Calculated properties

- orthorhombic NiO2 (010) surface in Pnnm, NM calculation: DFT (r2SCAN) work function 7.74 eV
- tetragonal Er5Pt3 in I4/mcm: DFT (r2SCAN) (remark: 4f moments left out) magnetic moment 0.18 μB per atom
- tetragonal GaHfSb in P4/nmm: DFT (r2SCAN) magnetic moment 0.00 μB per atom
- Pd on Pd(100), at 425 K and 0.2 ML/s: PBE hop and exchange barriers with kinetic Monte Carlo atoms swapped into the seed 0.0 %
- ClV⁺ in strained 3C-SiC (ε = (0, 0, +1)%, [¹³C] = 3.32%, [²⁹Si] = 0.5%): VASP (PBE) and PyCCE contact coupling a of ¹³C at C1 36.1 MHz, nuclear memories per centre 0.422, Ramsey time T2* 1.70 µs
- HfO2: polar orthorhombic HfO2 with 1 H added, in charge state +1, structure 340821: DFT (r2SCAN) energy from the start -0.81 eV
- WC-type SeZr (20-21) surface in P-6m2: DFT (r2SCAN) surface energy 1.53 J/m²
- SiO2(0.5 nm)/HfO2(2.6 nm)/WC heterostructure whose capping and oxygen planes respectively contain 1 Y and 2 C atoms: drift-diffusion with the PBEsol/HSE06 barrier threshold voltage 0.525 V, channel charge 2.52 10¹²/cm²
- monoclinic Ni2ScTb2 in C2/m: DFT (r2SCAN) (remark: 4f moments left out) magnetic moment 0.00 μB per atom
- hexagonal AgPbSc in P6_3mc: DFT (r2SCAN) magnetic moment 0.00 μB per atom
- orthorhombic ErSiTc in Pnma: DFT (r2SCAN) density 9.18 g/cm³, energy above competing phases 26 meV/atom, states at Fermi level 0.41 per eV per atom
- zircon-type HfO4Si: DFT (r2SCAN) calculated least direct gap 6.36 eV
- Zr2ON2 in Iba2: DFT (r2SCAN) energy above competing phases -20 meV/atom, cohesive energy 7.17 eV/atom
- rock-salt ClRb in Fm-3m: r²SCAN+rVV10 density 2.86 g/cm³, energy above competing phases -352 meV/atom, cohesive energy 3.35 eV/atom; vs lab value: density 2.8 g/cm³ (cubic, given as specific gravity), cohesive energy 3.3 eV per atom
- WS2 grown at 900 °C (anion share 0) with Ta at a doping level of 10^19 cm⁻³: our DFT code (r²SCAN) log10 of the holes per cm³ 18.40, supersaturation -0.929 eV
- tetragonal CoGe2SiTh in I4mm: DFT (r2SCAN) density 8.79 g/cm³, energy above competing phases 68 meV/atom, cohesive energy 5.15 eV/atom, states at Fermi level 0.29 per eV per atom
- orthorhombic AlCaPt in Pnma: DFT (r2SCAN) magnetic moment 0.00 μB per atom
- half-Heusler MgPtSb (111) surface in F-43m: r²SCAN+rVV10 surface energy 1.08 J/m²
- cubic Mg2P6Rh7Sc2 in Pn-3m: DFT (r2SCAN) formation energy -1.02 eV per atom
- threefold vacancy beside Mg in ZrO2 at Δμ(O) = −4.5 eV: VASP (PBEsol, Makov-Payne) (remark: Fermi level 2 eV below the conduction edge) formation energy 1.88 eV
- hexagonal CuSiTh in P6_3/mmc: DFT (r2SCAN) volume 20.2 Å³ per atom
- trigonal Ba2H2Te in P-3m1: DFT (r2SCAN) formation energy -1.17 eV per atom
- GaP with 1×10¹⁷ cm⁻³ Cd at +0.32% strain: VASP (r²SCAN) (remark: the next with an even envelope) splitting to the next level 17.9 meV
- InSe–GaSe mixed crystal with 20% GaSe and Cd impurities at a density of 10^16.6 cm⁻³ (growth conditions: 500 °C, anion share 1): our DFT code (r²SCAN) log10 of the holes per cm³ 16.56, log10 of the compensating charge per cm³ 12.59, supersaturation -0.00969 eV
- monoclinic Ra2S4Si in P2_1/m: hybrid DFT (HSE06) calculated least direct gap 4.28 eV
- GaP, doped with 10^17.5 cm⁻³ C and 10^17.3 cm⁻³ S, grown at 1000 °C with anion share 0: HSE (33% exact exchange) defect calculations acceptor level 0.0393 eV
- monoclinic AgLiO2 in C2/m: r²SCAN+rVV10 density 5.75 g/cm³, energy above competing phases 27 meV/atom, cohesive energy 3.51 eV/atom
- demicheleite-(Cl) (BiClS), (201) facet: r²SCAN+rVV10 surface energy 0.30 J/m²
- rhombohedral CsTe4Y3 (0001) surface in R-3m, alternative termination: DFT (PBE) surface energy 0.43 J/m²
- platinum on nickel on ruthenium (0001) at a temperature of 200 °C: RPBE adsorption energies and vibrations in a desorption rate by detailed balance desorption temperature 207 K
- tetragonal Br4Cs2Mg in I4/mmm: r²SCAN+rVV10 formation energy -1.94 eV per atom
- tetragonal B2N2NiNp2 in P-4m2: DFT (r2SCAN) largest atomic moment 3.14 μB, magnetisation 0.00 T, size of the spin polarisation at Fermi level 0.0 %, lead of parallel spins over the best other order -49 meV per magnetic atom